DFT results

- L21 CrRu2Si, (110) face, d_slab = 8.3 Å: PET-OMat-S (machine-learned potential) (remark: not the ground state) γ_surf 2.37 J/m^2
- SnPbSeTe (P4/nmm), (100) face, d_slab = 4.4 Å: r²SCAN γ_surf 0.18 J/m^2
- InSc2N3 (P3m1), (11-20) face, d_slab = 6.9 Å: PET-MAD-S 1.6 (machine-learned potential) γ_surf 1.63 J/m^2
- rutile titanium dioxide, (100) face, d_slab = 9.2 Å: PW91 (remark: doubtful: it includes the strain energy of another functional's geometry) γ_surf 0.62 J/m^2 [expt.: TiO2 (rutile, P42/mnm): mean surface energy 2.2 J/m² (calorimetry)]
- HgZnSeTe (R3m), (11-20) face, d_slab = 6.5 Å: GGA-PBEsol γ_surf 0.29 J/m^2
- RhPtAl2 (P4/mmm), (110) face, d_slab = 8.8 Å: GGA-PBEsol (remark: doubtful: it includes the strain energy of another functional's geometry) γ_surf 1.40 J/m^2
- IrRhPd2 (C2/m), (010) face, d_slab = 6.8 Å: LDA (remark: doubtful: it includes the strain energy of another functional's geometry) γ_surf 2.90 J/m^2
- Ru5Rh2 (C2/m), (100) face, d_slab = 8.8 Å: r2SCAN+SOC (remark: doubtful: it includes the strain energy of another functional's geometry) γ_surf 2.85 J/m^2
- InGa2Al2As5 (R3m), (11-20) face, d_slab = 6.2 Å: GGA-PBEsol (remark: doubtful: it includes the strain energy of another functional's geometry) γ_surf 0.71 J/m^2
- Cr (Im-3m), (111) surface, 7.3 Å film: GGA-PBEsol γ_surf 3.94 J/m^2 [expt.: Cr (Im-3m): mean surface energy 2.3 J/m² (solid-vapor, at the melting point)]
- Al2AsSb (P3m1), (11-20) face, d_slab = 8.4 Å: PBE+D3 (remark: doubtful: it includes the strain energy of another functional's geometry) γ_surf 0.64 J/m^2
- wurtzite mercury sulfide, (11-20) face, d_slab = 4.2 Å: GGA-PBEsol γ_surf 0.17 J/m^2
- calcium sulfate (F-43m), (110) face, d_slab = 12.0 Å: PBE+D4 (remark: doubtful: it includes the strain energy of another functional's geometry) γ_surf 0.19 J/m^2
- IrCo2 (Immm), (100) face, d_slab = 3.9 Å: revPBE (remark: doubtful: it includes the strain energy of another functional's geometry) γ_surf 2.61 J/m^2
- Y2C electride (R-3m), (11-20) surface, 5.4 Å film: GGA-PBE γ_surf 1.37 J/m^2
- Si2CGe (P3m1), (11-20) face, d_slab = 3.4 Å: r²SCAN γ_surf 0.41 J/m^2
- GaVS4 (Cmcm), (110) face, d_slab = 5.6 Å: GGA-PBE (remark: doubtful: it includes the strain energy of another functional's geometry) γ_surf 0.67 J/m^2
- GeSi2N4 (P21/m), (010) surface, 6.0 Å film: PET-OMAD-S (machine-learned potential) γ_surf 2.47 J/m^2
- AlTaO4 (Pbcn), (010) surface, 5.6 Å film: SevenNet-0 (machine-learned potential) γ_surf 0.72 J/m^2
- 6R-CaSi2 (R-3m), (11-20) surface, 3.8 Å film: GGA-PBEsol γ_surf 0.95 J/m^2
- alpha-tin monosulfide (Pnma), (010) face, d_slab = 6.0 Å: PBE+rVV10L (remark: doubtful: it includes the strain energy of another functional's geometry) γ_surf 0.55 J/m^2
- hexagonal Fe3Ge, (0001) face, d_slab = 4.2 Å: PET-OMat-S (machine-learned potential) γ_surf 1.56 J/m^2
- HZO (Pmmn), (100) face, d_slab = 3.6 Å: MACE-MPA-0 (machine-learned potential) γ_surf 0.82 J/m^2
- monoclinic KO3Cl (P21/m), (010) surface, 5.6 Å film: BLYP (remark: doubtful: it includes the strain energy of another functional's geometry) γ_surf 0.10 J/m^2
- Li2MgSnGe2 (R3m), (11-20) face, d_slab = 4.5 Å: GGA-PBE γ_surf 0.51 J/m^2
- copper monotelluride (Fm-3m), (110) face, d_slab = 5.7 Å: GGA-PBEsol γ_surf 0.72 J/m^2
- Ru2FeSn (Fm-3m), (110) surface, 8.7 Å film: r²SCAN (remark: doubtful: it includes the strain energy of another functional's geometry) γ_surf 2.01 J/m^2
- InAlPSb (P3m1), (11-20) face, d_slab = 4.3 Å: PET-OMat-S (machine-learned potential) γ_surf 0.27 J/m^2
- MgCdZnO3 (P3m1), (11-20) face, d_slab = 6.6 Å: MACE-MPA-0 (machine-learned potential) γ_surf 0.86 J/m^2
- antifluorite magnesium stannide (Fm-3m), (111) face, d_slab = 3.9 Å: revPBE (remark: doubtful: it includes the strain energy of another functional's geometry) γ_surf 0.50 J/m^2
- chromium(II) fluoride (P21/c), (010) face, d_slab = 4.6 Å: PET-OMat-S (machine-learned potential) γ_surf 0.71 J/m^2
- Ta2O5 (Cmmm), (010) surface, 13.0 Å film: WC (remark: doubtful: it includes the strain energy of another functional's geometry) γ_surf 0.78 J/m^2